Computed values

Task: estimate the HSE06 result for a defect pair of silicon on the hafnium site and scandium on the hafnium site (Si<sub>Hf</sub>–Sc<sub>Hf</sub>) in m-HfO<sub>2</sub> (in its lowest form at each charge) (remark: the supercell may bias an open shell's anisotropy; not checked against measurements).
Answer: transition level above the valence band top at a hydrostatic volume change of -1.5% (-1/-2) 4.933 eV, transition level above the valence band top at a hydrostatic volume change of +1.5% (-1/-2) 4.764 eV, transition level above the valence band top at -2% biaxial strain in the (001) plane (-1/-2) 5.157 eV, transition level above the valence band top at +2% biaxial strain in the (001) plane (-1/-2) 4.637 eV, transition level above the valence band top at -1% strain under uniaxial stress along [100] (-1/-2) 4.875 eV and transition level above the valence band top at +1% strain under uniaxial stress along [100] (-1/-2) 4.808 eV